Simulation summary

- monoclinic HfO2 (P21/c), nearest-neighbor Sc_Hf–H_i pair, net spin 1 μB at charge +1 and 0 μB at charge 0: DD-r²SCAN (remark: from an extrapolated curve; such values missed their lab check) Franck–Condon relaxation energy in charge state +1 after a vertical transition from charge state 0 1.08 eV, Huang-Rhys parameter for charge state +1, from the relaxed geometry of charge state 0 34
- alpha-quartz SiO2 (P3221), Si_i defect, net spin 0 μB at charge +2 and 1 μB at charge +1, in a metastable form at charge +2: HISS (remark: such values missed their lab check) Franck–Condon relaxation energy in charge state +2 after a vertical transition from charge state +1 2.60 eV, Franck–Condon relaxation energy in charge state +1 after a vertical transition from charge state +2 2.66 eV
- wurtzite GaN (P63mc), nearest-neighbor B_Ga–V_Ga pair, net spin 2 μB at charge -1 and 1 μB at charge -2: HISS (remark: such values missed their lab check) Franck–Condon relaxation energy in charge state -1 after a vertical transition from charge state -2 0.70 eV, Huang-Rhys parameter for charge state -1, from the relaxed geometry of charge state -2 16, ħω_eff, charge state q = -1, along the -1/-2 configuration coordinate 39 meV, Franck–Condon relaxation energy in charge state -2 after a vertical transition from charge state -1 0.74 eV, Huang-Rhys parameter for charge state -2, from the relaxed geometry of charge state -1 16, ħω_eff, charge state q = -2, along the -1/-2 configuration coordinate 42 meV